{"compound": "tetragonal Ga2AsP(100) [zincblende (110)] deposited on cubic Ca3PN(110)", "method": "r2SCAN+rVV10", "work of separation [J/m²]": 0.80, "shortest distance across [Å]": 2.40, "interface dipole [eV]": 2.12}
{"compound": "AlN(000-1)/YSi interface", "method": "r2SCAN meta-GGA", "interface energy [J/m²]": 1.96}
{"compound": "R3m NiS(11-20) on I-42d ZnCN2(110)", "method": "r2SCAN+rVV10", "remark": "this method failed a lab check: work of separation", "work of separation [J/m²]": 0.52}
{"compound": "RhIn on AlP(001)", "method": "r2SCAN with HSE06 band edges", "remark": "this method failed its lab check", "electron barrier [eV]": 0.87, "hole barrier [eV]": 1.39}